At the DFT-HSE06 level, the point defect Co<sub>Ru</sub> in cubic Zr-Ru-Ir-Al compound ZrRuIrAl in F-43m (sublattice concentration 1/8) shows a computed widest gap near the Fermi level of 0.503 eV, a computed gap between filled and empty levels of 0.000 eV, a net spin moment of the cell of 1 μB and a largest spin moment on one atom of 1.667 μB.